Computed values

Task: estimate the hybrid DFT (HSE06) result for monoclinic La<sub>6</sub>P<sub>4</sub>TeSe (C2/m, No. 12).
Answer: E<sub>form</sub> -1.93 eV/atom

Q: What does DFT (PBEsol) give for VNiSi (Imma)?
A: The E<sub>form</sub> is -0.60 eV/atom.